Simulation summary

[HSE] cubic ZnTe, Sn_Zn, net spin 0 μB at charge +2 and 1 μB at charge +1 (remark: such barriers missed their lab check, and real ones can be far lower): Marcus activation energy for electron capture by the defect in charge state +2 = 1.08 eV, hole capture barrier Eb (classical, CCD, initial charge state q = +1) = 0.18 eV, nonradiative hole capture barrier in the Marcus approximation, charge state +1 before capture = 0.13 eV
[HISS] diamond cubic Si in Fd-3m, Ge on Si's site next to interstitial N, net spin 0 μB at charge +1 and 1 μB at charge 0 (remark: other motions may carry the capture; such barriers missed their lab check, and real ones can be far lower): Marcus activation energy for electron capture by the defect in charge state +1 = 0.54 eV, nonradiative hole capture barrier in the Marcus approximation, charge state 0 before capture = 0.45 eV
[HISS] indium gallium zinc oxide (InGaZnO4) in P2/m, Hf_In–Vac_Ga, with its cations ordered, on the In site with 6 O neighbours at a mean 2.19 Å, net spin 0 μB at charge +2 and 1 μB at charge +1, in a metastable form at charge +2 and +1 (remark: the same atoms are lower as another defect; the spin is unsure; may be a broken-symmetry spin state; an unsure charge correction; such barriers missed their lab check, and real ones can be far lower): Marcus activation energy for electron capture by the defect in charge state +2 = 0.37 eV, nonradiative hole capture barrier in the Marcus approximation, charge state +1 before capture = 0.00 eV
[r²SCAN] rutile TiO2 in P42/mnm, Au_Ti, net spin 1 μB at charge 0 and 0 μB at charge -1, in a metastable form at charge 0 and -1 (remark: one charge is never the lowest (negative U); depends on the cell's size; the host also self-traps holes; a lower state was found; such barriers missed their lab check, and real ones can be far lower): nonradiative hole capture barrier in the Marcus approximation, charge state -1 before capture = 0.00 eV
[HISS] β-Ga2O3, N_O–Vac_Ga, on the Ga site with 4 O neighbours at a mean 1.84 Å and the O site with 3 Ga neighbours at a mean 1.87 Å, net spin 0 μB at charge +2 and 1 μB at charge +1 (remark: one charge is never the lowest (negative U); the same atoms are lower as another defect; it has rearranged away from the named sites; such barriers missed their lab check, and real ones can be far lower): Marcus activation energy for electron capture by the defect in charge state +2 = 0.02 eV
[r²SCAN] zinc-blende ZnS in F-43m, Au_Zn, net spin 2 μB at charge +1 and 1 μB at charge 0 (remark: from an extrapolated curve; such barriers missed their lab check, and real ones can be far lower): nonradiative hole capture barrier in the Marcus approximation, charge state 0 before capture = 0.01 eV
[DD-r2SCAN] rutile SnO2, Mn_Sn, net spin 3 μB at charge 0 and 4 μB at charge -1 (remark: such barriers missed their lab check, and real ones can be far lower): Marcus activation energy for electron capture by the defect in charge state 0 = 0.01 eV, hole capture barrier Eb (classical, CCD, initial charge state q = -1) = 0.76 eV, nonradiative hole capture barrier in the Marcus approximation, charge state -1 before capture = 0.50 eV
[r²SCAN] A-La2O3, C_O, net spin 1 μB at charge +3 and 2 μB at charge +2, in a metastable form at charge +3 (remark: one charge is never the lowest (negative U); the host also self-traps holes; such barriers missed their lab check, and real ones can be far lower): nonradiative hole capture barrier in the Marcus approximation, charge state +2 before capture = 0.01 eV
[DD-r2SCAN] hafnium zirconium oxide (HfZrO4) in Pc, Au_Hf, net spin 1 μB at charge 0 and 0 μB at charge -1 (remark: such barriers missed their lab check, and real ones can be far lower): Marcus activation energy for electron capture by the defect in charge state 0 = 2.35 eV
[HISS] alpha-Al2O3 in R-3c, Zr on Al's site, net spin 0 μB at charge +1 and 1 μB at charge 0 (remark: the carrier changes its orbital on the way; such barriers missed their lab check, and real ones can be far lower): Marcus activation energy for electron capture by the defect in charge state +1 = 0.46 eV
[HISS] MgO in Fm-3m, Cr on Mg's site, net spin 3 μB at charge +1 and 4 μB at charge 0 (remark: such barriers missed their lab check, and real ones can be far lower): Marcus activation energy for electron capture by the defect in charge state +1 = 0.17 eV, hole capture barrier Eb (classical, CCD, initial charge state q = 0) = 1.83 eV, nonradiative hole capture barrier in the Marcus approximation, charge state 0 before capture = 1.30 eV
[HISS] C in Fd-3m, N on C's site, net spin 1 μB at charge 0 and 0 μB at charge -1 (remark: such barriers missed their lab check, and real ones can be far lower): Marcus activation energy for electron capture by the defect in charge state 0 = 0.21 eV